First-principles data

Si0.5Ge0.5(100), with OH on each dimer's Si and H on its Ge, on alternate sides of the row, RuO4 adsorbed, 1.22 nm² cell
functional: r2SCAN+rVV10
remark: a lower, reacted state exists; an electron probably moves on adsorption; one random arrangement of the alloy
nearest-neighbor distance from the molecule's O to surface H: 1.79 Å

amorphous WO3 with 4.1 OH per nm² (a model of tungsten's native oxide), MoO2Cl2 adsorbed on a full inhibitor layer of butylphosphonic acid (bound by BuPO3H2 + OH* → PC4H10O3* + H2O; 1.4 per nm²), less one molecule per cell,, 1.46 nm² cell
functional: r2SCAN+rVV10
remark: one patch of a glass that a learned potential made
nearest-neighbor distance from the molecule's O to surface H: 1.75 Å
minimum interatomic distance between O of the adsorbed molecule and H of the inhibitor layer: 1.74 Å
nearest-neighbor distance from the molecule's Mo to surface O: 2.21 Å
height of the precursor's Mo relative to the undisturbed layer's topmost non-H atom: -0.7 Å
sum of the Bader net atomic charges over the adsorbed molecule: -0.05 e

(101) face of α-cristobalite (SiO2) bearing 4.9 NH2 groups per square nanometer, Mo(CO)6 adsorbed, 1.63 nm² surface unit cell
functional: r2SCAN+rVV10
remark: the slab has a lower form; the surface is metastable, as it has a lower form
nearest-neighbor distance from the molecule's O to surface H: 2.61 Å
sum of the Bader net atomic charges over the adsorbed molecule: -0.04 e

a-HfO2 slab with 6.7 surface OH per nm², H2O adsorbed on a full inhibitor layer of butyltrihydroxysilane (bound by Si(nBu)(OH)3 + OH* → SiC4H11O3* + H2O; 4.2 per nm²), 1.19 nm² surface unit cell
functional: r2SCAN+rVV10
remark: one patch of a glass that a learned potential made; the reference surface relaxed to a lower form
nearest-neighbor distance from the molecule's O to surface H: 1.87 Å
nearest-neighbor distance from the molecule's H to surface O: 1.96 Å
sum of the Bader net atomic charges over the adsorbed molecule: 0.00 e